{"formula": "La₂NiGa₆(111) surface", "sg": "Fm-3m, no. 225", "case": "10.2 Å slab", "xc": "r²SCAN+rVV10", "surface energy [J/m²]": 1.4}
{"formula": "Ti₃MoC₄(11-20) surface", "sg": "R-3m, no. 166", "case": "7.6 Å slab", "xc": "rev-vdW-DF2", "remark": "doubtful: it includes the strain energy of another functional's geometry", "surface energy [J/m²]": 3.7}
{"formula": "CrNi₂(001) surface", "sg": "I4/mmm, no. 139", "case": "16.0 Å slab", "xc": "r²SCAN+rVV10", "remark": "doubtful: it includes the strain energy of another functional's geometry", "surface energy [J/m²]": 2.8}
{"formula": "HfTiCu(100) surface", "sg": "P4/nmm, no. 129", "case": "7.6 Å slab", "xc": "DFT-HSE06", "remark": "doubtful: it includes the strain energy of another functional's geometry", "surface energy [J/m²]": 2.2}
{"formula": "NbMoAl6", "sg": "C2/m", "case": "(010) surface, 9.7 Å film", "xc": "SevenNet-0 (machine-learned potential)", "surface energy [J/m²]": 1.4}
{"formula": "GaAl4N2P3", "sg": "I-4m2", "case": "(100) surface, 5.4 Å film", "xc": "HISS", "remark": "doubtful: it includes the strain energy of another functional's geometry", "surface energy [J/m²]": 1.2}
{"formula": "PtAs(10-10) surface", "sg": "P6₃/mmc, no. 194", "case": "13.4 Å slab", "xc": "DFT-PBEsol", "surface energy [J/m²]": 0.7}
{"formula": "Ti₂Nb₂In(110) surface", "sg": "C2/m, no. 12", "case": "12.7 Å slab", "xc": "PET-OMAD-S (machine-learned potential)", "surface energy [J/m²]": 1.9}
{"formula": "Ti₄GeSi(101) surface", "sg": "P4/mcc, no. 124", "case": "5.8 Å slab", "xc": "DFT-PBEsol", "surface energy [J/m²]": 2.2}
{"formula": "HfTa₂Nb₂C₅(001) surface", "sg": "C2/m, no. 12", "case": "10.0 Å slab", "xc": "DFT-r2SCAN", "surface energy [J/m²]": 2.6}
{"formula": "CaGeSeO6", "sg": "P312", "case": "(11-20) surface, 4.9 Å film", "xc": "DFT-r2SCAN", "surface energy [J/m²]": 0.9}
{"formula": "Nb₈Ge(110) surface", "sg": "Fmmm, no. 69", "case": "8.3 Å slab", "xc": "MS-B86bl", "remark": "doubtful: it includes the strain energy of another functional's geometry", "surface energy [J/m²]": 2.3}
{"formula": "Mg₄IrPdIn₂(11-20) surface", "sg": "P-6m2, no. 187", "case": "4.6 Å slab", "xc": "MACE-MPA-0 (machine-learned potential)", "surface energy [J/m²]": 0.7}
{"formula": "TaMnRuGa(110) surface", "sg": "F-43m, no. 216", "case": "4.3 Å slab", "xc": "DFT-r2SCAN", "remark": "doubtful: it includes the strain energy of another functional's geometry", "surface energy [J/m²]": 1.9}
{"formula": "KLi₂F₃(100) surface", "sg": "I4/mmm, no. 139", "case": "9.4 Å slab", "xc": "DFT-r2SCAN", "surface energy [J/m²]": 0.5}
{"formula": "Y₄SiGeS₂(100) surface", "sg": "I-4m2, no. 119", "case": "5.6 Å slab", "xc": "SG4", "remark": "doubtful: it includes the strain energy of another functional's geometry", "surface energy [J/m²]": 0.8}